Compound, Space group, Case, Theory, Remark, Result
p(2×2) asymmetric-dimer reconstruction of clean Ge(100), -, "N atom (bonded to 2 C, and to Ge of the surface) of intact adsorbed pyridine, adsorbate coverage of 0.78 per nm²", r2SCAN ΔSCF on r2SCAN+rVV10 geometries, "less sure, as electrons probably drifted into a level that the hole pulls down", N 1s core-electron binding energy (CEBE) from the adsorbate-free substrate's vacuum level on a scale anchored to one measured line 405.08 eV
Nb, Im-3m, "in shear on (001) along [100], other stresses relaxed", DFT-r2SCAN, -, bond length d of the most stretched Nb–Nb pair at a shear strain of 0% 2.861 Å; bond length d of the most stretched Nb–Nb pair at a shear strain of 1.4% 2.874 Å; bond length d of the most stretched Nb–Nb pair at a shear strain of 3.5% 2.895 Å
"Pca2₁ ZrO2 with 3.12% Ca on cation sites, compensated by vacancies on 1.56% of O sites", -, "in-plane lattice fixed to the polar phase's (001) plane at +2% biaxial strain, most stable orientation of this phase, one Zr31CaO63 special quasirandom structure", DFT (LDA), not checked against measurements, shortest edge length of the pseudo-cubic unit cell 4.953 Å; intermediate axis length of the pseudocubic unit cell 5.120 Å; length of the longest pseudocubic cell edge 5.318 Å
a-InGaZnO4 at a low density of 4.75 g/cm³, -, "O atom (bonded to 1 In and 3 Zn at 1.98 to 2.15 Å), quenched structure 7, no defects", DFT-r2SCAN, "such values missed their lab check; a learned potential made the glass; the sign means little, as η is near 1", ¹⁷O quadrupole coupling C_Q (eQV_zz/h) -2.95 MHz; quadrupolar asymmetry parameter η_Q 0.95
amorphous SiO2 with a surface OH concentration of 4.1 per nm², -, "reaction O-H* + Si(nPr)(OMe)3 → O-Si(OMe)3* + C3H8 (first ligand exchange), 1.45 nm² supercell", rev-vdW-DF2//r2SCAN+rVV10, not checked against measurements; one patch of a glass that a learned potential made, "adsorption energy prior to reaction, negative for binding -1.35 eV; energy of the separated products relative to the separated reactants -1.96 eV; energy change from the separated reactants to the separated products, at the energetically preferred site found -2.03 eV; E(adsorbed products) − E(separated reactants), before desorption -2.32 eV; energy needed to release the adsorbed product into the gas phase 0.36 eV"
SnF4(001) surface, -, "reaction Sn(hfac)* + 3 F* → Sn vacancy + SnF3(hfac)(g) at a top Sn atom (originally bonded to 6 F), 1.65 nm² supercell", RPBE//r2SCAN+rVV10, not checked against measurements, desorption energy (E_des) of the etch product 0.59 eV
the reaction Ti(NH2)F4* → Ti(NH)F4* + H* on N/Ti-terminated TiN(100), -, -, rev-vdW-DF2, this method puts whole depositions too far uphill, reaction energy at infinite separation of the adsorbed species 0.85 eV
the reaction Al(C2H5)F* → Al(C2H5)* + F* on Al-terminated Al3Ti(110), -, -, optB88-vdW//rev-vdW-DF2, this method puts whole depositions too far uphill, reaction energy at infinite separation of the adsorbed species 0.47 eV
gas-phase dissociative ionization e⁻ + SnMe3(OSiMe3) → SnMe3⁺ + OSiMe3 + 2 e⁻, -, -, r2SCAN-D4//ωB97X-D3(BJ), not checked against measurements, 0 K thermochemical threshold energy 10.51 eV
OH-terminated amorphous TiO2 (4.1 OH nm⁻²), -, "reaction O-H* + Ru(C6H6)(chd) → O-Ru(C6H6)(chd·H)* (Ru(C6H6)(chd) = (benzene)(1,3-cyclohexadiene)ruthenium), 1.46 nm² slab cell, gas phase at 10 Pa", transition-state theory on optB88-vdW//r2SCAN+rVV10, "r2SCAN+rVV10 missed its lab check on sticking probabilities; a lower path may exist; one patch of a glass that a learned potential made; the product can fall back, so it assumes a further step that takes 1 s", "log10 of the net rate per site in s⁻¹ at 150 °C, ignoring competing reactions 2.2; log10 of the net rate per site in s⁻¹ at 250 °C, ignoring competing reactions -0.9; log10 of the net rate per site in s⁻¹ at 350 °C, ignoring competing reactions -3.3; log10 of the net rate per site in s⁻¹ at 450 °C, ignoring competing reactions -5.0"
IrHCl2* + H* -> IrCl2* + H2* on Ir (111), -, -, harmonic transition-state theory on rev-vdW-DF2, "this method missed its lab check on barriers; only an estimate, as no saddle converged", "log10 of the forward rate constant in s⁻¹ at 200 °C, per site at unit coverages 0.8; log10 of the forward rate constant in s⁻¹ at 300 °C, per site at unit coverages 3.4; log10 of the forward rate constant in s⁻¹ at 400 °C, per site at unit coverages 5.3"
amorphous oxide with a metal composition of In:Ga:Zn = 3:1:2, -, "O atom (bonded to 3 In and 1 Ga at 1.83 to 2.23 Å), quenched structure 3, no defects", HSE06 on r2SCAN geometries, such values missed their lab check; a learned potential made the glass, ¹⁷O quadrupole coupling C_Q (eQV_zz/h) 2.26 MHz
CH2CHC(O)CHC* + O* -> CHCHC(O)CHC* + OH* on Ru (0001), -, -, r2SCAN+rVV10//rev-vdW-DF2, the same calculation in rev-vdW-DF2 missed its lab check, "E_TS − E_IS, with the reactants adsorbed separately as the initial state 1.83 eV"
TaSi2, P6222, "dissolved Mg, rich limits set by the pure elements or spontaneous vacancies, ignoring other compounds", optB86b-vdW on r2SCAN geometries, not checked against measurements, "Ta-rich equilibrium activation enthalpy of interstitial diffusion, with its most stable site as the zero of energy 5.56 eV; Si-rich equilibrium activation enthalpy of interstitial diffusion, with its most stable site as the zero of energy 4.93 eV"
amorphous indium zinc oxide (1:1 In:Zn) with one O replaced by N, -, "O site, original bond lengths Zn–O 1.95 Å, In–O 2.07 Å, Zn–O 2.08 Å, In–O 2.14 Å", DD-PBE0, "a learned potential made the glass; not checked against measurements, and a related check on crystals missed; a single hole may be bound too weakly; one site in one model", (+/0) defect level below the bottom of the conduction band 1.26 eV; (0/-) defect level below the bottom of the conduction band 1.22 eV; (+/0) defect level above the top of the valence band 1.36 eV; (0/-) defect level above the top of the valence band 1.40 eV
amorphous SiOCN with 11% H and one added Co atom, -, E_F − E_VBM = E_g/2, r2SCAN+rVV10 on r2SCAN geometries, not checked against measurements; the glass is a bond-switching model, stable charge state q 0.00 e
the reaction BBB* → B2* + B* on Ni/Si-terminated NiSi(111), -, -, r2SCAN+rVV10//rev-vdW-DF2, "the same calculation in rev-vdW-DF2 missed its lab check; the surface itself rearranges; the saddle has no imaginary mode on a rigid slab; the barrier may be too low, as DFT didn't follow the whole path", reaction barrier measured from the adsorbed reactant 0.77 eV
B-doped silica glass with B/Si = 4/15 (simulated as Si30B8O72), -, "one H2 molecule, in the ring of 7 Si and 7 O forming one cell's limiting constriction, whose centre lies 2.06 Å from the nearest atom of the undistorted network, shortest contact 2.16 Å for H···O", rev-vdW-DF2 on r2SCAN+rVV10 geometries, not checked against measurements; the glass is a bond-switching model, "energy barrier for permeation from the gas phase to the highest saddle point on the most favourable path through the glass 0.32 eV; activation energy for diffusion, from the most stable site to the top of the easiest path through the glass 0.46 eV"
a free-standing (001) film of 8 cation layers cut from monoclinic (P21/c) HfO2, -, with 2 × (O replaced by 2 F) on each face per 26 Å² cell, r2SCAN+rVV10, not checked against measurements, "distance between cation planes 1 and 2, counting inward from the surface (average of top and bottom faces) 2.627 Å; distance between cation planes 2 and 3, counting inward from the surface (average of top and bottom faces) 2.589 Å; distance between cation planes 3 and 4, counting inward from the surface (average of top and bottom faces) 2.590 Å; distance between cation planes 4 and 5, counting inward from the surface (average of top and bottom faces) 2.590 Å"
Co(CO)3(NO) on an initially clean (110) surface of RuAl, -, 1.00 intact molecules per nm², r2SCAN+rVV10, "at best metastable, as a reacted form is lower in r2SCAN+rVV10", "closest bonding distance of adsorbate N to surface Al 2.12 Å; largest Co-N bond length change, adsorbed minus free molecule 0.279 Å; largest Co-C bond length change, adsorbed minus free molecule 0.151 Å; largest N-O bond length change, adsorbed minus free molecule 0.144 Å"
bare Cu(111) surface, -, "reaction Hf(NMe2)4 → C8H23HfN4* + H* (by C-H scission; Hf(NMe2)4 = tetrakis(dimethylamido)hafnium) at a full inhibitor layer of HCOOH (bound by HCOOH → CHO2* + ½ H2; 6.7 per nm²), 1.48 nm² slab cell, gas phase at 10 Pa", transition-state theory on optB88-vdW//r2SCAN+rVV10, "not checked against measurements; an unconfirmed saddle; the inhibitors move aside, over an unknown barrier; with estimated vibrations", "Arrhenius E_a of the reaction from the adsorbed state at 250 °C 0.55 eV; lg(k/s⁻¹) for the reaction starting from the adsorbed state, 250 °C 7.8; log10 of the reverse rate constant in s⁻¹ at 250 °C 5.0; log10 of the probability of reaction per gas-surface collision at 250 °C -4.5"
crystalline InGaZnO4 (R3m) at a substitutional Be doping level of 3.1×10²¹/cm³ (Zn-site fraction 25%), -, "Ga and Zn each in their own layers, periodic dopant array in the neutral charge state, lattice constrained to that of the undoped crystal (r2SCAN)", DFT-r2SCAN, not checked against measurements, mean linear eigenstrain of the cell -0.994 %; c-axis strain ε_c for an unconstrained cell -1.894 %; lattice strain ε_⊥c for an unconstrained cell -0.544 %; linear lattice strain per unit dopant concentration -3.24 Å^3; computed change in E_g due only to the lattice strain from the dopants 0.138 eV
sapphire (alumina), -, "point defect Y_Al, charge 0, atom: O with 3 Al at 1.81 to 1.95 Å and 1 Y at 2.06 Å, 2.1 Å from the defect", DFT-r2SCAN, -, ground-state q_Bader(O) -1.60 e; Δq_Bader(O) relative to the pristine bulk 0.07 e
isolated Rb⁰–Xe⁰ atom pair, -, "lowest-lying state found, measured from the free-atom dissociation limit", scalar-relativistic MP2, not checked against measurements, pair interaction energy at an interatomic distance of 4 Å 0.035 eV